| Compound | Symmetry | Case | Method | Remark | Result |
|---|---|---|---|---|---|
| InGaY4Sb6 | Cm | - | GGA-PBEsol | - | softest optical mode frequency at q = 0 (negative if unstable) 17.00 cm-1 |
| SnCa$_3$Sr$_3$S$_8$ | R$\bar{3}$m, rhombohedral | - | r²SCAN+D3(BJ)-ATM | - | softest optical mode frequency at q = 0 (negative if unstable) 73.83 cm-1; relative permittivity ε$_r$ (electronic contribution, averaged over directions) 4.540; mean long-wavelength refractive index 2.131 |
| HgNi | Pm-3m | -1.5% biaxial strain in the (001) plane | vdW-DF2 | - | softest optical mode frequency at q = 0 (negative if unstable) 122.9 cm-1 |
| nickel monoboride | P6$_3$/mmc, hexagonal | - | r²SCAN | - | softest optical mode frequency at q = 0 (negative if unstable) 199.6 cm-1 |
| AgRhF4 | Cmmm | - | SevenNet-l3i5+D3(BJ) (machine-learned potential) | - | softest optical mode frequency at q = 0 (negative if unstable) 20.55 cm-1 |
| Cs2ZrCl6 | P-3m1 | +0.5% uniaxial strain along [1-100] | r²SCAN | - | softest optical mode frequency at q = 0 (negative if unstable) 43.32 cm-1 |
| Cs$_2$TeI$_4$ | I4/mmm, tetragonal | - | HISS | - | softest optical mode frequency at q = 0 (negative if unstable) 17.89 cm-1 |
| Zn$_2$CdCu$_3$O$_6$ | P3m1, trigonal | - | GGA-PBEsol | doubtful | softest optical mode frequency at q = 0 (negative if unstable) 28.00 cm-1 |
| Au$_2$MgSrSi$_2$ | P$\bar{3}$m1, trigonal | - | GGA-PBEsol | - | softest optical mode frequency at q = 0 (negative if unstable) 60.24 cm-1 |
| L12 FeNi$_3$ | Pm$\bar{3}$m, cubic | -3% uniaxial strain along [110], other dimensions held | EAM (force field) | - | softest optical mode frequency at q = 0 (negative if unstable) 213.0 cm-1 |
| In5AlP4As2 | P3m1 | on the lattice of In5AlP4Sb2 | GGA-PBEsol | - | softest optical mode frequency at q = 0 (negative if unstable) 32.95 cm-1 |
| PbScIO$_6$ | P312, trigonal | - | r²SCAN | - | softest optical mode frequency at q = 0 (negative if unstable) 73.14 cm-1 |
| PbSi$_4$C$_4$Sn | P3m1, trigonal | - | r²SCAN | - | softest optical mode frequency at q = 0 (negative if unstable) 29.02 cm-1 |
| AgGa4AlSe8 | P-42m | - | SevenNet-l3i5 (machine-learned potential) | - | softest optical mode frequency at q = 0 (negative if unstable) 39.34 cm-1 |
| CdCu₂S₂Se₂Ti | Fmm2, #42 | - | PET-OMat-S+D3(BJ) (machine-learned potential) | - | softest optical mode frequency at q = 0 (negative if unstable) 46.55 cm-1 |
| RhCo$_2$Y$_2$Ge | C2/m, monoclinic | - | r²SCAN | - | softest optical mode frequency at q = 0 (negative if unstable) 69.56 cm-1 |
| RbCs$_3$As$_4$H$_4$ | P1, triclinic | at 2 GPa | GGA-PBEsol | - | softest optical mode frequency at q = 0 (negative if unstable) 42.99 cm-1 |
| Au$_2$Se | P$\bar{3}$m1, trigonal | - | r²SCAN | - | softest optical mode frequency at q = 0 (negative if unstable) 88.49 cm-1 |
| silver gallium ditelluride | I$\bar{4}$2d, tetragonal | -0.75% uniaxial strain along [110] | MACE-MPA-0 (machine-learned potential) | - | softest optical mode frequency at q = 0 (negative if unstable) 33.56 cm-1 |
| NbCsNa$_2$O$_4$ | I$\bar{4}$2m, tetragonal | - | HISS | - | softest optical mode frequency at q = 0 (negative if unstable) 95.70 cm-1 |
| AlMoTi$_2$N$_2$ | Imm2, orthorhombic | at 12 GPa | r²SCAN | - | softest optical mode frequency at q = 0 (negative if unstable) 152.4 cm-1 |
| CuIn | P6$_3$/mmc, hexagonal | - | PET-MAD-S 1.6 (machine-learned potential) | - | softest optical mode frequency at q = 0 (negative if unstable) 99.43 cm-1 |
| bismuth trisulfide | R$\bar{3}$c, rhombohedral | - | HSE | - | softest optical mode frequency at q = 0 (negative if unstable) 27.07 cm-1 |
| MgCa$_3$O$_4$ | Cmmm, orthorhombic | +1.6% uniaxial strain along [001] | GGA-PBEsol | - | softest optical mode frequency at q = 0 (negative if unstable) 120.4 cm-1; relative permittivity ε$_r$ (electronic contribution, averaged over directions) 3.799; mean long-wavelength refractive index 1.949 |